r²SCAN+U run on Li₄MoO₅ (C2/c) finished: density = 3.35 g/cc, formation energy ΔE_cp relative to the most competing phases = -77 meV per atom
r2SCAN meta-GGA run on NbRh₄Ga₃ (P4/mmm) finished: density = 10.39 g/cc, formation energy ΔE_cp relative to the most competing phases = 56 meV per atom, atomisation energy per atom = 5.24 eV atom⁻¹, electronic density of states at the Fermi level N(E_F) = 0.76 per eV per atom
r2SCAN meta-GGA run on Th₃P₄ (I4̄3d) finished: density = 8.34 g/cc, formation energy ΔE_cp relative to the most competing phases = -97 meV per atom, atomisation energy per atom = 6.11 eV atom⁻¹; vs measured: density 8.56 g/cm³
r²SCAN+rVV10 run on Cd₃TeSeS (P3m1) finished: density = 5.46 g/cc, formation energy ΔE_cp relative to the most competing phases = 35 meV per atom, atomisation energy per atom = 2.67 eV atom⁻¹
r²SCAN+U run on NiO (Fm3̄m) finished: density = 6.78 g/cc; vs measured: density 6.72 g/cm³ (298 K)
r2SCAN meta-GGA run on Mn₉Al (P4/m) finished: density = 6.09 g/cc, formation energy ΔE_cp relative to the most competing phases = 29 meV per atom, atomisation energy per atom = 3.31 eV atom⁻¹, electronic density of states at the Fermi level N(E_F) = 0.52 per eV per atom
r2SCAN meta-GGA run on InNb₂MoO₆ (Amm2) finished: density = 5.38 g/cc, formation energy ΔE_cp relative to the most competing phases = 153 meV per atom, atomisation energy per atom = 6.00 eV atom⁻¹, electronic density of states at the Fermi level N(E_F) = 0.24 per eV per atom
r²SCAN+rVV10 run on KAlTe₂ (I4̄2d) finished: density = 3.79 g/cc, formation energy ΔE_cp relative to the most competing phases = 48 meV per atom, atomisation energy per atom = 3.32 eV atom⁻¹
r2SCAN meta-GGA run on Cu₅Ge (C2/m) finished: density = 8.94 g/cc, formation energy ΔE_cp relative to the most competing phases = 23 meV per atom, atomisation energy per atom = 3.87 eV atom⁻¹, electronic density of states at the Fermi level N(E_F) = 0.26 per eV per atom
r2SCAN meta-GGA run on SrZn₁₂ (I4/mmm) finished: density = 7.02 g/cc, formation energy ΔE_cp relative to the most competing phases = 81 meV per atom, atomisation energy per atom = 1.64 eV atom⁻¹, electronic density of states at the Fermi level N(E_F) = 0.22 per eV per atom
r²SCAN+rVV10 run on Cs₄Sc₁₄S₂₁ (C2/m) finished: density = 3.23 g/cc, formation energy ΔE_cp relative to the most competing phases = 22 meV per atom, atomisation energy per atom = 5.39 eV atom⁻¹, electronic density of states at the Fermi level N(E_F) = 0.27 per eV per atom
r2SCAN meta-GGA run on CaO (P6₃/mmc) finished: density = 3.38 g/cc, formation energy ΔE_cp relative to the most competing phases = 36 meV per atom, atomisation energy per atom = 5.64 eV atom⁻¹; vs measured: CaO (Fm-3m): density 3.35 g/cm³ (theoretical density), cohesive energy 1062.1 kJ/mol (atomization enthalpy from thermochemical formation enthalpies)
r2SCAN meta-GGA run on BaSnO₃ (P6₃/mmc) finished: density = 6.69 g/cc, formation energy ΔE_cp relative to the most competing phases = 77 meV per atom, atomisation energy per atom = 5.15 eV atom⁻¹; vs measured: BaSnO3 (cubic, Pm-3m): density 7.24 g/cm³ (298 K)
r2SCAN meta-GGA run on BaRuO3 (P321) finished: density = 6.49 g/cc, formation energy ΔE_cp relative to the most competing phases = 20 meV per atom, atomisation energy per atom = 5.40 eV atom⁻¹
r2SCAN meta-GGA run on Cd₂GaTaN₄ (I4̄2m) finished: density = 7.82 g/cc, formation energy ΔE_cp relative to the most competing phases = 176 meV per atom, atomisation energy per atom = 4.43 eV atom⁻¹
BEEF-vdW run on Fe3Pt (Pm-3n) finished: density = 11.17 g/cc, formation energy ΔE_cp relative to the most competing phases = 22 meV per atom, electronic density of states at the Fermi level N(E_F) = 0.90 per eV per atom
r²SCAN+D4 run on TaTe₂ (P1̄) finished: density = 8.59 g/cc, formation energy ΔE_cp relative to the most competing phases = 15 meV per atom, electronic density of states at the Fermi level N(E_F) = 0.28 per eV per atom; vs measured: TaTe2 (monoclinic, C2/m): density 9.16 g/cm³
r2SCAN meta-GGA run on BaSc2Zr2C3 (P21/m) finished: density = 4.11 g/cc, formation energy ΔE_cp relative to the most competing phases = 22 meV per atom, atomisation energy per atom = 6.24 eV atom⁻¹, electronic density of states at the Fermi level N(E_F) = 0.25 per eV per atom
HSEsol run on Sr₃Th₂Sn₂As₆ (P3̄m1) finished: density = 6.43 g/cc, formation energy ΔE_cp relative to the most competing phases = 23 meV per atom
r²SCAN+rVV10 run on CaY₂Sb₂Te (I4/mmm) finished: density = 5.39 g/cc, formation energy ΔE_cp relative to the most competing phases = 36 meV per atom, atomisation energy per atom = 4.71 eV atom⁻¹, electronic density of states at the Fermi level N(E_F) = 0.06 per eV per atom
r2SCAN meta-GGA run on Mo₂FeB₂ (P4/mbm) finished: density = 8.51 g/cc, formation energy ΔE_cp relative to the most competing phases = -34 meV per atom, atomisation energy per atom = 6.10 eV atom⁻¹, electronic density of states at the Fermi level N(E_F) = 0.38 per eV per atom; vs measured: density 8.441 g/cm³
r2SCAN meta-GGA run on NaBiTi₂O₆ (I4mm) finished: density = 5.57 g/cc, formation energy ΔE_cp relative to the most competing phases = 15 meV per atom, atomisation energy per atom = 5.62 eV atom⁻¹; vs measured: Na0.5Bi0.5TiO3 (alloy, rhombohedral perovskite, R3c): density 6.01 g/cm³ (ceramic, X-ray density, powder XRD Rietveld)
r²SCAN+rVV10 run on Mg₄In₃Al₅S₁₆ (P1̄) finished: density = 3.17 g/cc, formation energy ΔE_cp relative to the most competing phases = 3 meV per atom, atomisation energy per atom = 4.24 eV atom⁻¹
r2SCAN meta-GGA run on BeGe₂O₅ (Pnnm) finished: density = 4.68 g/cc, formation energy ΔE_cp relative to the most competing phases = 49 meV per atom, atomisation energy per atom = 5.29 eV atom⁻¹